Calculations on orthorhombic Sr₂SiO₄ (space group Fddd, no. 70) with HSE06 yield a calculated E_gap of 5.67 eV. With vdW-DF3-opt1, we obtain for cubic MgZnRb₂F₆ (space group Fm-3m, no. 225) an electron effective mass m* of 0.49 m0. Calculations on cubic Mo₃Ir (space group Pm-3n, no. 223) (-2% uniaxial strain along [111]) with PBEsol yield a softest optical mode frequency at q = 0 (negative if unstable) of 88.51 cm⁻¹. Calculations on CsRbOsO2F4 (space group Cm) (+1.5% biaxial strain in the (001) plane) with r2SCAN yield a volume per atom of 18.0 Å^3/atom. With r2SCAN, we obtain for monoclinic NaSnH (space group P2₁/m, no. 11) a softest optical mode frequency at q = 0 (negative if unstable) of 85.31 cm⁻¹. With PET-OMat-S (machine-learned potential), we obtain for monoclinic PbMgZn₂Se₂Te₂ (space group Cm, no. 8) a softest optical mode frequency at q = 0 (negative if unstable) of 37.22 cm⁻¹. Calculations on hexagonal Y₃AuAl₃Si₂ (space group P-62m, no. 189) with HSEsol yield a calculated E_gap of 0.00 eV. With mBEEF, we obtain for tetragonal MoSnS₄ (space group I-4, no. 82) (remark: doubtful: the gap is so narrow that the bands may be inverted) an electron effective mass m* of 0.50 m0.